Computed values

| crystal | case | theory | remark | ¹⁷O NQCC [MHz] | N↑ − N↓ in the atom's Voronoi cell [electrons] |
|---|---|---|---|---|---|
| baddeleyite-type HfO2 | indium atom occupying a hafnium lattice site next to a sulfur atom occupying an oxygen lattice site, charge 0, spin 1/2, on the O site with 3 Hf at a mean 2.08 Å, about C1 symmetry, nucleus: O with 4 Hf at 2.15 to 2.24 Å, 2.85 Å from the atom with the most spin | r2SCAN on HSE06 geometries | this charge is never the stable one | -0.61 | 0.043 |